DFT results

LAK on r²SCAN geometries run on amorphous In-Ga-O with In:Ga = 2:1, O atom (bonded to 2 In and 2 Ga; 3.63 Å from the defect) at an O vacancy holding two H (charge +2; as one H on metal and a hydroxyl; the missing O was bonded to 3 In and 1 Ga; nearest metals In at 2.1 Å, Ga at 2.1 Å, In at 2.4 Å, In at 2.6 Å and In at 3.3 Å) (remark: such values missed their lab check; a learned potential made the glass) finished: electric quadrupole coupling constant C_Q of the O-17 nucleus = 2.62 MHz
HSE06 on r²SCAN geometries run on reduced-density amorphous InGaZnO4 (ρ = 5.53 g cm⁻³), O atom (bonded to 2 In and 1 Ga; 3.97 Å from the defect) at interstitial H (charge +1; as a hydroxyl; nearest metals Ga at 2.4 Å, In at 2.7 Å, Ga at 2.8 Å, Zn at 2.9 Å and In at 3.5 Å) (remark: such values missed their lab check; a learned potential made the glass) finished: electric quadrupole coupling constant C_Q of the O-17 nucleus = 4.33 MHz
LAK on r²SCAN geometries run on amorphous phase of In-Ga-Zn-O with 3:1:2 cation stoichiometry, O atom (bonded to 1 In, 2 Ga and 1 Zn; 3.14 Å from the defect) at an O vacancy (charge +2; the missing O was bonded to 2 In and 1 Ga; nearest metals Ga at 2.4 Å, In at 2.6 Å, Ga at 3.2 Å, In at 3.3 Å and Zn at 3.4 Å) (remark: such values missed their lab check; a learned potential made the glass) finished: electric quadrupole coupling constant C_Q of the O-17 nucleus = -2.36 MHz
HSE06 on r²SCAN geometries run on amorphous In-Ga-O with In:Ga = 3:1, O atom (bonded to 4 In; 3.56 Å from the defect) at interstitial H (charge -1; as a hydroxyl; nearest metals In at 2.7 Å, In at 2.7 Å, In at 2.7 Å, In at 2.8 Å and In at 2.9 Å) (remark: such values missed their lab check; a learned potential made the glass; it may ionize in a larger cell; metals trap two of the electrons, and in HSE06 such forms are almost never as stable as charge +1) finished: electric quadrupole coupling constant C_Q of the O-17 nucleus = -1.58 MHz